At the r2SCAN+rVV10 level, Fm-3m HoS(100) on P-4m2 InGaP2(100) [zincblende (110)] shows a d$_{min}$ (film–substrate) of 2.76 Å and an interfacial dipole of -2.64 eV.
According to HSE06 + spin-orbit coupling, the junction between Ge$_{1-x}$Sn$_{x}$ (x = 0.125) and Si$_{0.03125}$Ge$_{0.84375}$Sn$_{0.125}$, strained to Ge (001) has a conduction band offset (Si$_{0.03125}$Ge$_{0.84375}$Sn$_{0.125}$ relative to Ge$_{0.875}$Sn$_{0.125}$) of 0.0290 eV, a valence band offset (Ge$_{0.875}$Sn$_{0.125}$ relative to Si$_{0.03125}$Ge$_{0.84375}$Sn$_{0.125}$) of 0.0240 eV and a theoretical band gap of Si$_{0.03125}$Ge$_{0.84375}$Sn$_{0.125}$ of 0.436 eV.
At the r2SCAN+rVV10 level, Fm-3m Ag(100) on Pmmm KAuO2(010) (remark: this method failed a lab check: work of separation) shows a work of separation per unit area of 0.298 J m⁻².
At the r2SCAN+rVV10 level, P6/mmm NbAu2(11-20) on Pm-3m BaSnO3(100) shows a d$_{min}$ (film–substrate) of 1.87 Å and an interfacial dipole of 0.818 eV.
At the a dielectric-dependent hybrid + spin-orbit coupling level, SrHfO3/Sr0.5Pb0.5HfO3 on SrHfO3(001) shows a valence band offset (SrHfO$_{3}$ relative to Sr$_{0.5}$Pb$_{0.5}$HfO$_{3}$) of -1.23 eV, a theoretical band gap of SrHfO$_{3}$ of 6.44 eV and a theoretical band gap of Sr$_{0.5}$Pb$_{0.5}$HfO$_{3}$ of 4.24 eV.
According to r2SCAN+rVV10 with HSE06 band edges, a KBiS$_{2}$ (10$\bar{1}$4)/NaI (110) stack has a valence band offset (KBiS$_{2}$ relative to NaI) of 0.181 eV and a conduction band offset (KBiS$_{2}$ relative to NaI) of -2.59 eV.
At the HSE06 + spin-orbit coupling level, the junction between Al$_{x}$Ga$_{1-x}$As (x = 0.4375) and GaAs, strained to GaAs (001) shows a conduction band offset (GaAs relative to Al$_{0.4375}$Ga$_{0.5625}$As) of -0.359 eV, a valence band offset (Al$_{0.4375}$Ga$_{0.5625}$As relative to GaAs) of -0.252 eV, a theoretical band gap of Al$_{0.4375}$Ga$_{0.5625}$As of 1.92 eV and a theoretical band gap of GaAs of 1.30 eV.
At the r2SCAN+rVV10 with HSE06 band edges level, a RbI (110)/Ba$_{2}$ZnSb$_{2}$ (010) stack, lattice match 2 shows a valence band offset (RbI relative to Ba$_{2}$ZnSb$_{2}$) of -3.17 eV and a conduction band offset (RbI relative to Ba$_{2}$ZnSb$_{2}$) of 0.816 eV.